According to r²SCAN, the V_Si–Br complex in ruthenium monosilicide (RuSi) [Pm-3m, No. 221] (Br coordination: 8 Ru + 6 Si) has a shortest Br-Ru distance of 2.61 Å, a shortest Br-Si distance of 2.98 Å and a distance of Br from the nearest ideal Si site (a vacated one) of 0.00 Å.